Calculated properties

orthorhombic PdRb2BrCl3 (No. 38) was studied in HSE06, where its calculated band-gap energy equals 2.92 eV.

monoclinic Sc3PTe (No. 11) was studied in r²SCAN, where its mean atoms-in-molecules (AIM) charge on Sc equals 1.27 e, its mean atoms-in-molecules (AIM) charge on P equals -2.22 e and its mean atoms-in-molecules (AIM) charge on Te equals -1.59 e.

hexagonal In3Pt2PdMg3 (No. 189) was studied in r²SCAN, where its Pd 4d orbital occupancy per atom equals 9.4, its occupied Pd 4d band center relative to the Fermi level equals -3.53 eV, its Pt 5d orbital occupancy per atom equals 9.3, its occupied Pt 5d band center relative to the Fermi level equals -3.12 eV, its In 5s orbital occupancy per atom equals 1.3 and its occupied In 5s band center relative to the Fermi level equals -5.90 eV.

Within r2SCAN+rVV10, tetragonal K2TeBr4 (No. 139) is found to have an effective mass of electrons of 0.61 m0.

orthorhombic NiBiAgTe3 (No. 62) was studied in r2SCAN+rVV10, where its formation energy per atom equals -0.13 eV atom⁻¹.

Within r²SCAN, monoclinic Ir2Rh3Mg (No. 12) is found to have a volume per atom of 14.2 Å3/atom.

Within r²SCAN, tetragonal Pd9TaSb2 (No. 123) is found to have a Fermi-level density of states g(E_F) in the presence of SOC of 0.65 per eV per atom.

Within r²SCAN, tetragonal Pd4RhFe5 (No. 123) is found to have a local magnetic moment on Rh of 0.84 Bohr magnetons.

Within r²SCAN, tetragonal Ga4Cu15Si (No. 123) is found to have a volume per atom of 12.0 Å3/atom.

tetragonal BiGa3Au4Ba2 (No. 115) was studied in r²SCAN, where its EFG V_zz (Ba) equals -2.30 ×10²¹ V/m², its EFG asymmetry parameter η at the Ba site equals 0.46, its absolute value of the nuclear quadrupole coupling constant of barium equals 13.1 MHz, its maximum barium nuclear quadrupole resonance (NQR) frequency equals 6.79 MHz, its EFG V_zz (Bi) equals -33.9 ×10²¹ V/m² and its EFG asymmetry parameter η at the Bi site equals 0.00.

Within r2SCAN+rVV10, C17H16BrNO3S (P-1) is found to have an effective mass of holes in the [110] direction of 4.1 m0 and an effective mass of holes in a direction inclined at 11° to [101] of 31 m0.

Sr2IrSnN (P4/mmm) was studied in r²SCAN, where its mean atoms-in-molecules (AIM) charge on Sr equals 1.37 e, its mean atoms-in-molecules (AIM) charge on Ir equals -0.26 e, its mean atoms-in-molecules (AIM) charge on Sn equals -1.20 e and its mean atoms-in-molecules (AIM) charge on N equals -1.29 e.

Within r2SCAN+U shifted to the HSE06 gap, monoclinic CrLiGe2O6 (No. 15) is found to have a long-wavelength refractive index of 1.82, an ε_inf of 3.31, an index of refraction at 589 nm of 1.85, a long-wavelength refractive-index anisotropy of 0.025, a refractive-index anisotropy at 589 nm of 0.027 and an Abbe no. of 42.

Within r²SCAN, La2Zn3Ge4 (Cmce) is found to have a reflectance at a wavelength of 450 nm of 59 %, a reflectance at a wavelength of 550 nm of 57 %, a reflectance at a wavelength of 633 nm of 59 % and a reflectance at a wavelength of 650 nm of 60 %.

ZrTiS4 (P2/m) was studied in r2SCAN+rVV10, where its effective mass of electrons equals 0.78 m0.

Within r2SCAN+U, Sr2Ni(BO3)2 (C2/m) is found to have an energy above hull (E_hull) of 1 meV/atom and a density of 4.71 g cm⁻³.